Relaxed structures from a DFT study of these cases:
- (1,3-cyclohexadiene)(p-cymene)ruthenium adsorbed on a full inhibitor layer of acetic acid (bound by AcOH → C2H3O2* + ½ H2; 5.6 per nm²) on bare TiN(100)
- the reaction [C2H3O2]* + Ru(cymene)(chd) → [C2H3O2]Ru(cymene)* + chd (Ru(cymene)(chd) = (1,3-cyclohexadiene)(p-cymene)ruthenium) at a full inhibitor layer of acetic acid (bound by AcOH → C2H3O2* + ½ H2; 5.6 per nm²) on bare TiN(100)
- the reaction Ru(cymene)(chd) → Ru(chd)* + cymene* (Ru(cymene)(chd) = (1,3-cyclohexadiene)(p-cymene)ruthenium) at a full inhibitor layer of acetic acid (bound by AcOH → C2H3O2* + ½ H2; 5.6 per nm²) on bare TiN(100)
- the reaction Ru(cymene)(chd) → Ru(cymene)* + chd* (Ru(cymene)(chd) = (1,3-cyclohexadiene)(p-cymene)ruthenium) at a full inhibitor layer of acetic acid (bound by AcOH → C2H3O2* + ½ H2; 5.6 per nm²) on bare TiN(100)
- (1,3-cyclohexadiene)(p-cymene)ruthenium adsorbed on a full inhibitor layer of acetic acid (bound by AcOH → C2H3O2* + ½ H2; 5.6 per nm²), less one molecule per cell, on bare TiN(100)
- the reaction [C2H3O2]* + Ru(cymene)(chd) → [C2H3O2]Ru(cymene)* + chd (Ru(cymene)(chd) = (1,3-cyclohexadiene)(p-cymene)ruthenium) at a full inhibitor layer of acetic acid (bound by AcOH → C2H3O2* + ½ H2; 5.6 per nm²), less one molecule per cell, on bare TiN(100)
- the reaction Ru(cymene)(chd) → Ru(chd)* + cymene* (Ru(cymene)(chd) = (1,3-cyclohexadiene)(p-cymene)ruthenium) at a full inhibitor layer of acetic acid (bound by AcOH → C2H3O2* + ½ H2; 5.6 per nm²), less one molecule per cell, on bare TiN(100)
- the reaction Ru(cymene)(chd) → Ru(cymene)* + chd* (Ru(cymene)(chd) = (1,3-cyclohexadiene)(p-cymene)ruthenium) at a full inhibitor layer of acetic acid (bound by AcOH → C2H3O2* + ½ H2; 5.6 per nm²), less one molecule per cell, on bare TiN(100)

They can include metastable forms and reference structures, such as a clean host or a free molecule. Learned potentials proposed many of the starting structures, and made any amorphous part.

A slab (C36H52N80O20RuTi80), relaxed in r2SCAN+rVV10 with the first 80 atoms held:
269
Lattice="13.3585 0 0 0 13.3585 0 0 0 30" pbc="T T F"
N 0 0 6
N 6.679 0 6
Ti 4.676 0.668 6
Ti 11.355 0.668 6
N 2.672 1.336 6
N 9.351 1.336 6
Ti 0.668 2.004 6
Ti 7.347 2.004 6
N 5.343 2.672 6
N 12.023 2.672 6
Ti 3.34 3.34 6
Ti 10.019 3.34 6
N 1.336 4.008 6
N 8.015 4.008 6
Ti 6.011 4.676 6
Ti 12.691 4.676 6
N 4.008 5.343 6
N 10.687 5.343 6
Ti 2.004 6.011 6
Ti 8.683 6.011 6
N 0 6.679 6
N 6.679 6.679 6
Ti 4.676 7.347 6
Ti 11.355 7.347 6
N 2.672 8.015 6
N 9.351 8.015 6
Ti 0.668 8.683 6
Ti 7.347 8.683 6
N 5.343 9.351 6
N 12.023 9.351 6
Ti 3.34 10.019 6
Ti 10.019 10.019 6
N 1.336 10.687 6
N 8.015 10.687 6
Ti 6.011 11.355 6
Ti 12.691 11.355 6
N 4.008 12.023 6
N 10.687 12.023 6
Ti 2.004 12.691 6
Ti 8.683 12.691 6
Ti 0 0 8.112
Ti 6.679 0 8.112
N 4.676 0.668 8.112
N 11.355 0.668 8.112
Ti 2.672 1.336 8.112
Ti 9.351 1.336 8.112
N 0.668 2.004 8.112
N 7.347 2.004 8.112
Ti 5.343 2.672 8.112
Ti 12.023 2.672 8.112
N 3.34 3.34 8.112
N 10.019 3.34 8.112
Ti 1.336 4.008 8.112
Ti 8.015 4.008 8.112
N 6.011 4.676 8.112
N 12.691 4.676 8.112
Ti 4.008 5.343 8.112
Ti 10.687 5.343 8.112
N 2.004 6.011 8.112
N 8.683 6.011 8.112
Ti 0 6.679 8.112
Ti 6.679 6.679 8.112
N 4.676 7.347 8.112
N 11.355 7.347 8.112
Ti 2.672 8.015 8.112
Ti 9.351 8.015 8.112
N 0.668 8.683 8.112
N 7.347 8.683 8.112
Ti 5.343 9.351 8.112
Ti 12.023 9.351 8.112
N 3.34 10.019 8.112
N 10.019 10.019 8.112
Ti 1.336 10.687 8.112
Ti 8.015 10.687 8.112
N 6.011 11.355 8.112
N 12.691 11.355 8.112
Ti 4.008 12.023 8.112
Ti 10.687 12.023 8.112
N 2.004 12.691 8.112
N 8.683 12.691 8.112
Ti 4.678 0.673 10.22
Ti 11.354 0.665 10.228
N 2.671 1.344 10.248
Ti 0.66 2.01 10.226
Ti 7.359 1.995 10.222
N 5.347 2.672 10.248
Ti 3.338 3.348 10.225
Ti 10.024 3.34 10.229
Ti 6.011 4.676 10.209
Ti 1.998 6.009 10.234
Ti 8.685 6.004 10.223
N 6.675 6.679 10.247
Ti 11.364 7.343 10.229
Ti 4.663 7.356 10.223
Ti 0.667 8.686 10.232
Ti 7.345 8.678 10.221
Ti 3.34 10.024 10.232
Ti 10.012 10.009 10.22
Ti 6.011 11.354 10.216
Ti 12.69 11.353 10.217
Ti 2.01 12.698 10.218
Ti 8.681 12.686 10.231
N 0.001 0.001 10.252
N 9.356 1.332 10.26
N 12.021 2.673 10.264
N 1.334 4.008 10.267
N 8.016 4.003 10.253
Ti 12.693 4.677 10.252
N 4.006 5.348 10.255
N 10.69 5.343 10.264
N 0.003 6.679 10.269
N 2.666 8.019 10.26
N 9.352 8.007 10.254
N 5.342 9.352 10.255
N 12.02 9.35 10.258
N 1.339 10.691 10.255
N 8.014 10.684 10.253
N 4.009 12.025 10.253
N 10.683 12.018 10.251
N 6.681 13.357 10.255
N 6.012 4.675 12.239
N 6.012 11.355 12.247
N 12.689 11.355 12.247
N 11.367 0.633 12.292
N 4.669 0.702 12.281
N 0.646 1.99 12.29
N 7.365 1.974 12.289
Ti 5.353 2.68 12.349
N 3.371 3.357 12.298
N 10.006 3.359 12.297
N 2.018 5.989 12.307
N 8.651 5.991 12.287
Ti 6.668 6.673 12.347
N 4.659 7.378 12.291
N 11.376 7.36 12.297
N 7.354 8.648 12.282
N 0.654 8.721 12.295
N 9.989 9.995 12.284
N 2.032 12.712 12.282
Ti 9.357 1.322 12.376
Ti 2.682 1.35 12.35
Ti 12.012 2.674 12.382
Ti 1.341 3.995 12.392
Ti 8.01 4 12.357
N 12.692 4.676 12.394
Ti 10.69 5.35 12.383
Ti 4.012 5.35 12.364
Ti 0.012 6.676 12.392
Ti 2.669 8.031 12.374
Ti 9.345 7.995 12.361
Ti 5.34 9.358 12.367
Ti 12.018 9.363 12.369
N 3.343 10.032 12.359
Ti 1.341 10.706 12.364
Ti 8.01 10.669 12.361
Ti 4.013 12.036 12.362
Ti 10.679 12.01 12.354
N 8.679 12.68 12.356
Ti 0 13.351 12.356
Ti 6.684 13.352 12.365
O 9.705 1.438 14.39
O 2.558 1.627 14.362
O 11.724 2.428 14.395
O 5.678 2.805 14.378
O 1.537 3.632 14.415
O 7.692 3.806 14.382
O 4.337 5.55 14.385
O 10.441 5.645 14.388
O 6.353 6.546 14.374
O 0.304 6.95 14.409
O 9.414 7.645 14.385
O 2.319 7.947 14.386
O 5.694 9.491 14.386
O 11.783 9.676 14.397
O 7.723 10.46 14.377
O 1.206 11.049 14.384
O 10.777 11.684 14.37
O 4.299 12.259 14.379
O 0.192 13.055 14.381
O 6.326 13.231 14.385
C 9.79 6.575 14.946
C 1.23 7.628 14.946
C 10.772 1.815 14.957
C 2.064 2.625 14.966
C 6.72 3.231 14.952
C 5.315 6.114 14.953
C 6.734 9.925 14.958
C 11.158 10.629 14.951
C 0.779 12.092 14.955
C 5.274 12.823 14.954
H 0.342 9.037 16.18
C 0.982 8.162 16.323
H 11.288 0.403 16.407
C 10.944 1.442 16.399
C 6.834 3.012 16.434
C 5.221 6.31 16.439
C 9.428 6.367 16.384
C 6.818 9.777 16.45
C 10.824 10.484 16.406
C 1.026 12.211 16.431
C 5.152 13.05 16.434
C 2.155 2.613 16.462
H 9.004 5.367 16.486
H 10.161 9.621 16.51
H 2.066 12.532 16.547
H 4.575 0.612 16.566
H 7.49 2.149 16.579
H 4.595 7.19 16.609
H 3.049 3.179 16.738
H 8.713 7.117 16.714
H 7.32 8.828 16.653
H 2.256 1.595 16.832
H 13.205 5.237 16.822
H 1.912 8.475 16.795
H 10.325 11.375 16.778
H 9.989 1.48 16.924
H 11.691 2.067 16.884
H 5.864 2.795 16.875
H 1.291 3.103 16.907
H 7.296 3.872 16.917
H 4.733 5.456 16.904
H 6.203 6.483 16.874
H 0.44 7.448 16.94
H 5.824 9.741 16.892
H 7.418 10.577 16.882
H 0.925 11.243 16.921
H 4.603 12.234 16.901
H 0.373 12.954 16.883
H 6.129 13.18 16.892
H 10.323 6.419 17.008
H 11.721 10.273 16.99
H 2.205 5.691 17.152
H 11.049 4.367 17.641
H 11.685 8.073 17.701
C 13.119 4.939 17.863
C 2.21 5.546 18.232
C 11.876 4.429 18.334
H 9.203 3.435 18.424
H 2.994 4.823 18.471
C 0.882 5.049 18.725
H 2.482 6.491 18.707
H 9.472 7.848 18.777
C 11.616 7.95 18.778
H 0.354 8.659 19.089
H 9.156 5.001 19.248
H 10.107 9.383 19.331
H 10.63 1.535 19.378
C 9.188 3.92 19.403
C 10.266 8.296 19.379
C 12.805 8.252 19.522
Ru 12.488 6.156 19.621
C 11.702 4.063 19.682
H 8.269 3.611 19.905
C 0.718 4.665 20.081
C 10.404 3.518 20.23
C 10.494 1.994 20.361
C 12.825 4.209 20.556
H 9.58 1.59 20.802
H 1.549 4.766 20.769
C 10.186 7.797 20.826
H 9.408 7.034 20.927
C 12.742 7.844 20.886
H 11.336 1.696 20.988
H 10.288 3.94 21.235
C 11.514 7.199 21.245
H 0.242 7.92 21.544
H 9.905 8.611 21.508
H 12.705 3.982 21.609
H 11.504 6.702 22.213

A slab (C36H52N80O20RuTi80), relaxed in r2SCAN+rVV10 with the first 80 atoms held:
269
Lattice="13.3585 0 0 0 13.3585 0 0 0 30" pbc="T T F"
N 0 0 6
N 6.679 0 6
Ti 4.676 0.668 6
Ti 11.355 0.668 6
N 2.672 1.336 6
N 9.351 1.336 6
Ti 0.668 2.004 6
Ti 7.347 2.004 6
N 5.343 2.672 6
N 12.023 2.672 6
Ti 3.34 3.34 6
Ti 10.019 3.34 6
N 1.336 4.008 6
N 8.015 4.008 6
Ti 6.011 4.676 6
Ti 12.691 4.676 6
N 4.008 5.343 6
N 10.687 5.343 6
Ti 2.004 6.011 6
Ti 8.683 6.011 6
N 0 6.679 6
N 6.679 6.679 6
Ti 4.676 7.347 6
Ti 11.355 7.347 6
N 2.672 8.015 6
N 9.351 8.015 6
Ti 0.668 8.683 6
Ti 7.347 8.683 6
N 5.343 9.351 6
N 12.023 9.351 6
Ti 3.34 10.019 6
Ti 10.019 10.019 6
N 1.336 10.687 6
N 8.015 10.687 6
Ti 6.011 11.355 6
Ti 12.691 11.355 6
N 4.008 12.023 6
N 10.687 12.023 6
Ti 2.004 12.691 6
Ti 8.683 12.691 6
Ti 0 0 8.112
Ti 6.679 0 8.112
N 4.676 0.668 8.112
N 11.355 0.668 8.112
Ti 2.672 1.336 8.112
Ti 9.351 1.336 8.112
N 0.668 2.004 8.112
N 7.347 2.004 8.112
Ti 5.343 2.672 8.112
Ti 12.023 2.672 8.112
N 3.34 3.34 8.112
N 10.019 3.34 8.112
Ti 1.336 4.008 8.112
Ti 8.015 4.008 8.112
N 6.011 4.676 8.112
N 12.691 4.676 8.112
Ti 4.008 5.343 8.112
Ti 10.687 5.343 8.112
N 2.004 6.011 8.112
N 8.683 6.011 8.112
Ti 0 6.679 8.112
Ti 6.679 6.679 8.112
N 4.676 7.347 8.112
N 11.355 7.347 8.112
Ti 2.672 8.015 8.112
Ti 9.351 8.015 8.112
N 0.668 8.683 8.112
N 7.347 8.683 8.112
Ti 5.343 9.351 8.112
Ti 12.023 9.351 8.112
N 3.34 10.019 8.112
N 10.019 10.019 8.112
Ti 1.336 10.687 8.112
Ti 8.015 10.687 8.112
N 6.011 11.355 8.112
N 12.691 11.355 8.112
Ti 4.008 12.023 8.112
Ti 10.687 12.023 8.112
N 2.004 12.691 8.112
N 8.683 12.691 8.112
Ti 4.678 0.673 10.22
Ti 11.354 0.665 10.227
N 2.671 1.344 10.249
Ti 0.66 2.01 10.226
Ti 7.359 1.995 10.222
N 5.348 2.672 10.248
Ti 3.339 3.348 10.224
Ti 10.024 3.341 10.229
Ti 6.011 4.676 10.209
Ti 1.999 6.01 10.234
Ti 8.685 6.004 10.223
N 6.675 6.679 10.247
Ti 11.364 7.343 10.229
Ti 4.663 7.356 10.222
Ti 0.667 8.687 10.233
Ti 7.345 8.678 10.221
Ti 3.34 10.024 10.232
Ti 10.012 10.009 10.22
Ti 6.011 11.354 10.216
Ti 12.69 11.353 10.217
Ti 2.01 12.698 10.218
Ti 8.681 12.686 10.231
N 0.001 0.001 10.253
N 9.356 1.332 10.26
N 12.021 2.673 10.263
N 1.334 4.008 10.267
N 8.016 4.003 10.253
Ti 12.692 4.677 10.251
N 4.006 5.349 10.255
N 10.69 5.343 10.264
N 0.003 6.679 10.269
N 2.666 8.019 10.26
N 9.352 8.007 10.254
N 5.342 9.353 10.255
N 12.021 9.35 10.258
N 1.339 10.691 10.255
N 8.014 10.684 10.253
N 4.009 12.026 10.254
N 10.683 12.018 10.251
N 6.681 13.357 10.255
N 6.012 4.675 12.239
N 6.011 11.355 12.247
N 12.689 11.356 12.247
N 11.367 0.633 12.292
N 4.669 0.702 12.281
N 0.646 1.99 12.29
N 7.365 1.974 12.289
Ti 5.353 2.68 12.349
N 3.371 3.357 12.297
N 10.006 3.359 12.297
N 2.018 5.99 12.306
N 8.651 5.992 12.287
Ti 6.668 6.673 12.347
N 4.659 7.378 12.29
N 11.376 7.36 12.297
N 7.354 8.648 12.282
N 0.654 8.721 12.295
N 9.989 9.995 12.285
N 2.032 12.713 12.282
Ti 9.357 1.321 12.377
Ti 2.682 1.35 12.351
Ti 12.012 2.674 12.382
Ti 1.341 3.995 12.391
Ti 8.01 4 12.358
N 12.692 4.676 12.393
Ti 4.012 5.351 12.364
Ti 10.69 5.35 12.383
Ti 0.012 6.676 12.393
Ti 2.669 8.031 12.375
Ti 9.345 7.995 12.361
Ti 5.34 9.358 12.367
Ti 12.018 9.363 12.37
N 3.343 10.033 12.359
Ti 1.341 10.707 12.365
Ti 8.009 10.669 12.362
Ti 4.013 12.036 12.363
Ti 10.679 12.01 12.356
N 8.679 12.68 12.356
Ti 0 13.351 12.357
Ti 6.684 13.352 12.365
O 9.705 1.439 14.391
O 2.56 1.631 14.364
O 11.724 2.429 14.395
O 5.678 2.805 14.378
O 1.54 3.636 14.412
O 7.692 3.806 14.383
O 4.336 5.55 14.385
O 10.44 5.645 14.388
O 6.352 6.547 14.374
O 0.305 6.948 14.409
O 9.414 7.646 14.385
O 2.32 7.945 14.386
O 5.692 9.491 14.385
O 11.786 9.675 14.397
O 7.72 10.46 14.379
O 1.205 11.051 14.386
O 10.778 11.682 14.372
O 4.3 12.26 14.38
O 0.192 13.057 14.38
O 6.326 13.233 14.385
C 9.792 6.577 14.947
C 1.233 7.622 14.947
C 10.772 1.817 14.957
C 2.074 2.634 14.966
C 6.72 3.232 14.953
C 5.313 6.117 14.953
C 6.729 9.929 14.958
C 11.161 10.627 14.952
C 0.776 12.094 14.956
C 5.274 12.825 14.954
H 0.357 9.029 16.193
C 0.989 8.146 16.329
H 11.24 0.399 16.418
C 10.939 1.45 16.402
C 6.833 3.016 16.435
C 5.216 6.319 16.438
C 9.43 6.371 16.385
C 10.829 10.479 16.407
C 1.018 12.211 16.433
C 5.151 13.054 16.433
C 2.186 2.638 16.46
H 8.975 5.383 16.479
H 10.15 9.629 16.506
C 6.807 9.79 16.452
H 4.567 0.611 16.564
H 7.504 2.164 16.584
H 4.578 7.192 16.603
H 2.061 12.516 16.556
H 3.09 3.199 16.714
H 8.739 7.139 16.724
H 7.331 8.855 16.665
H 2.284 1.624 16.84
H 1.921 8.447 16.804
H 10.347 11.377 16.787
H 9.99 1.531 16.931
H 11.712 2.051 16.877
H 5.866 2.784 16.874
H 1.334 3.141 16.911
H 7.28 3.885 16.917
H 13.249 5.222 16.865
H 4.738 5.461 16.907
H 6.195 6.507 16.872
H 0.439 7.433 16.94
H 5.812 9.735 16.888
H 7.386 10.606 16.882
H 0.9 11.245 16.922
H 4.609 12.234 16.903
H 0.371 12.962 16.882
H 6.128 13.192 16.891
H 10.329 6.389 17.005
H 11.723 10.246 16.987
H 2.225 5.734 17.238
H 11.076 4.377 17.66
H 11.669 8.043 17.705
C 13.148 4.931 17.906
C 2.234 5.534 18.309
H 9.198 3.502 18.43
C 11.895 4.432 18.364
H 3.001 4.781 18.503
C 0.897 5.046 18.785
H 2.532 6.446 18.831
H 9.468 7.817 18.805
C 11.611 7.936 18.785
H 0.347 8.666 19.064
H 9.172 5.058 19.274
H 10.096 9.366 19.329
H 10.609 1.571 19.366
C 9.186 3.975 19.415
C 10.264 8.281 19.392
C 12.805 8.259 19.512
Ru 12.501 6.162 19.646
C 11.699 4.077 19.712
H 8.26 3.675 19.908
C 0.714 4.666 20.14
C 10.39 3.544 20.243
C 10.461 2.016 20.353
C 12.812 4.22 20.599
H 9.536 1.615 20.772
H 1.536 4.768 20.84
C 10.201 7.803 20.848
C 12.758 7.873 20.883
H 11.29 1.701 20.989
H 9.432 7.035 20.967
H 10.273 3.953 21.254
C 11.538 7.225 21.263
H 0.264 7.964 21.532
H 9.918 8.625 21.52
H 12.675 4.002 21.652
H 11.541 6.743 22.24

A slab (C34H49N80O18RuTi80), relaxed in r2SCAN+rVV10 with the first 80 atoms held:
262
Lattice="13.3585 0 0 0 13.3585 0 0 0 30" pbc="T T F"
N 0 0 6
N 6.679 0 6
Ti 4.676 0.668 6
Ti 11.355 0.668 6
N 2.672 1.336 6
N 9.351 1.336 6
Ti 0.668 2.004 6
Ti 7.347 2.004 6
N 5.343 2.672 6
N 12.023 2.672 6
Ti 3.34 3.34 6
Ti 10.019 3.34 6
N 1.336 4.008 6
N 8.015 4.008 6
Ti 6.011 4.676 6
Ti 12.691 4.676 6
N 4.008 5.343 6
N 10.687 5.343 6
Ti 2.004 6.011 6
Ti 8.683 6.011 6
N 0 6.679 6
N 6.679 6.679 6
Ti 4.676 7.347 6
Ti 11.355 7.347 6
N 2.672 8.015 6
N 9.351 8.015 6
Ti 0.668 8.683 6
Ti 7.347 8.683 6
N 5.343 9.351 6
N 12.023 9.351 6
Ti 3.34 10.019 6
Ti 10.019 10.019 6
N 1.336 10.687 6
N 8.015 10.687 6
Ti 6.011 11.355 6
Ti 12.691 11.355 6
N 4.008 12.023 6
N 10.687 12.023 6
Ti 2.004 12.691 6
Ti 8.683 12.691 6
Ti 0 0 8.112
Ti 6.679 0 8.112
N 4.676 0.668 8.112
N 11.355 0.668 8.112
Ti 2.672 1.336 8.112
Ti 9.351 1.336 8.112
N 0.668 2.004 8.112
N 7.347 2.004 8.112
Ti 5.343 2.672 8.112
Ti 12.023 2.672 8.112
N 3.34 3.34 8.112
N 10.019 3.34 8.112
Ti 1.336 4.008 8.112
Ti 8.015 4.008 8.112
N 6.011 4.676 8.112
N 12.691 4.676 8.112
Ti 4.008 5.343 8.112
Ti 10.687 5.343 8.112
N 2.004 6.011 8.112
N 8.683 6.011 8.112
Ti 0 6.679 8.112
Ti 6.679 6.679 8.112
N 4.676 7.347 8.112
N 11.355 7.347 8.112
Ti 2.672 8.015 8.112
Ti 9.351 8.015 8.112
N 0.668 8.683 8.112
N 7.347 8.683 8.112
Ti 5.343 9.351 8.112
Ti 12.023 9.351 8.112
N 3.34 10.019 8.112
N 10.019 10.019 8.112
Ti 1.336 10.687 8.112
Ti 8.015 10.687 8.112
N 6.011 11.355 8.112
N 12.691 11.355 8.112
Ti 4.008 12.023 8.112
Ti 10.687 12.023 8.112
N 2.004 12.691 8.112
N 8.683 12.691 8.112
Ti 11.366 0.645 10.242
Ti 4.672 0.672 10.223
N 9.355 1.332 10.243
Ti 0.677 2.002 10.226
Ti 7.341 1.998 10.218
N 5.344 2.673 10.248
N 12.021 2.672 10.248
Ti 3.342 3.349 10.223
Ti 10.012 3.361 10.241
Ti 6.02 4.675 10.214
Ti 12.695 4.691 10.245
Ti 2 6.011 10.227
Ti 8.683 6 10.226
Ti 11.356 7.336 10.228
Ti 4.666 7.354 10.223
N 9.35 8.009 10.249
Ti 0.667 8.683 10.224
Ti 7.345 8.678 10.222
Ti 3.344 10.022 10.23
Ti 10.018 10.02 10.218
N 1.339 10.69 10.248
Ti 6.011 11.355 10.214
Ti 12.691 11.361 10.218
Ti 2.003 12.701 10.224
Ti 8.679 12.674 10.234
N 0.003 0.002 10.264
N 2.675 1.344 10.255
N 1.334 4.008 10.262
N 8.015 4.001 10.257
N 4.009 5.348 10.253
N 10.688 5.344 10.273
N 0.002 6.683 10.263
N 6.676 6.679 10.254
N 2.668 8.019 10.259
N 12.021 9.35 10.253
N 5.343 9.352 10.256
N 8.013 10.681 10.251
N 4.006 12.026 10.252
N 10.685 12.018 10.257
N 6.679 13.357 10.253
Ti 9.354 1.313 12.237
Ti 12.016 2.674 12.238
N 6.013 4.674 12.245
N 6.009 11.356 12.243
N 12.692 11.358 12.246
N 4.667 0.703 12.284
N 0.645 1.993 12.303
N 7.363 1.969 12.289
N 3.366 3.361 12.295
N 2.016 5.991 12.292
N 8.653 5.989 12.299
N 4.66 7.378 12.286
N 11.378 7.364 12.289
N 7.353 8.649 12.285
N 0.657 8.715 12.289
N 9.991 9.999 12.279
Ti 1.339 10.689 12.346
N 2.036 12.713 12.28
N 11.357 0.666 12.396
Ti 2.677 1.366 12.366
Ti 5.36 2.676 12.352
N 10.02 3.331 12.388
Ti 1.34 4.005 12.377
Ti 8.02 3.988 12.371
N 12.689 4.671 12.377
Ti 4.011 5.344 12.357
Ti 10.677 5.353 12.409
Ti 0.009 6.681 12.383
Ti 6.67 6.663 12.361
Ti 2.666 8.032 12.372
Ti 9.331 8.008 12.351
Ti 5.348 9.359 12.368
Ti 12.018 9.355 12.356
N 3.345 10.026 12.354
Ti 8.016 10.683 12.359
Ti 4.005 12.037 12.356
Ti 10.688 12.012 12.375
N 8.681 12.684 12.368
Ti 0.005 13.349 12.386
Ti 6.669 13.35 12.361
O 9.482 7.768 14.345
O 1.267 10.987 14.343
O 2.59 1.716 14.413
O 5.655 2.845 14.389
O 1.526 3.698 14.395
O 7.69 3.802 14.393
O 4.297 5.563 14.381
O 10.548 5.794 14.428
O 6.309 6.563 14.387
O 0.323 6.877 14.39
O 2.337 7.876 14.392
O 5.711 9.505 14.396
O 11.869 9.652 14.379
O 7.732 10.491 14.372
O 10.846 11.651 14.383
O 4.267 12.261 14.384
O 0.325 13.021 14.42
O 6.292 13.231 14.375
C 5.231 6.204 14.944
C 0.974 12.064 14.935
H 9.013 1.404 15.016
C 2.136 2.753 14.975
C 6.655 3.354 14.969
C 10.133 6.867 14.955
C 1.323 7.394 14.971
C 6.757 9.937 14.959
C 11.349 10.645 14.964
C 5.24 12.832 14.952
H 11.537 1.186 15.221
H 8.901 12.992 15.161
C 8.926 0.569 15.724
H 7.965 0.677 16.224
C 11.371 0.909 16.256
H 4.56 7.609 16.327
H 9.576 4.14 16.386
H 12.07 4.211 16.375
C 5.019 6.617 16.371
C 10.446 7.134 16.394
C 6.881 9.758 16.445
C 1.451 12.192 16.352
C 5.138 13.09 16.428
C 2.351 2.92 16.454
C 6.636 3.433 16.469
H 11.526 7.048 16.525
C 1.281 7.424 16.471
C 11.317 10.646 16.464
H 1.984 13.138 16.454
H 4.889 0.789 16.551
H 3.087 3.718 16.583
H 7.389 8.803 16.609
H 2.106 11.359 16.595
C 10.062 0.58 16.692
H 10.107 8.127 16.671
H 0.078 1.191 16.796
H 6.982 4.417 16.786
H 1.206 6.4 16.843
H 0.38 7.951 16.787
H 10.277 10.55 16.786
H 11.67 11.608 16.837
H 2.724 2.006 16.912
H 7.348 2.706 16.865
H 1.425 3.244 16.932
H 5.643 3.226 16.862
H 4.333 5.942 16.879
H 5.963 6.698 16.904
H 2.16 7.913 16.881
H 5.903 9.718 16.92
H 11.905 9.827 16.87
H 7.496 10.548 16.873
H 4.36 12.482 16.881
H 6.098 12.915 16.913
H 9.987 6.381 17.032
H 0.599 12.211 17.03
C 12.46 0.897 17.159
C 10.146 4.075 17.309
C 11.58 4.143 17.346
Ru 10.883 2.209 17.975
C 9.883 0.209 18.051
H 12.411 5.923 18.256
H 8.89 13.328 18.415
C 12.295 0.566 18.524
H 13.321 4.454 18.541
C 12.302 4.851 18.475
C 9.547 3.746 18.562
H 8.484 3.557 18.661
H 1.007 0.727 18.868
C 10.968 0.244 18.957
H 0.327 11.681 19.202
C 0.119 0.485 19.464
C 10.493 3.575 19.625
C 11.562 4.64 19.799
H 10.787 0.032 20.005
C 0.283 12.419 20.005
H 11.093 5.577 20.129
H 0.004 2.506 20.224
C 0.037 1.488 20.611
H 10.102 3.156 20.55
H 12.252 4.354 20.595
H 1.198 12.335 20.596
H 12.803 12.155 20.653
H 12.491 1.332 21.204
H 0.899 1.386 21.275
